Calculated properties

- gaseous As(OEt), name: ethoxoarsenic: G0W0@ωB97X-D3(BJ)//ωB97X-D3(BJ) (remark: not checked against measurements) binding energy of the occupied level numbered 7 from the HOMO, degenerate sets counted once 13.6 eV, binding energy of the occupied level numbered 8 from the HOMO, degenerate sets counted once 13.7 eV, binding energy of the occupied level numbered 9 from the HOMO, degenerate sets counted once 14.5 eV, binding energy of the occupied level numbered 10 from the HOMO, degenerate sets counted once 14.7 eV, binding energy of the occupied level numbered 11 from the HOMO, degenerate sets counted once 15.5 eV, binding energy of the occupied level numbered 12 from the HOMO, degenerate sets counted once 16.4 eV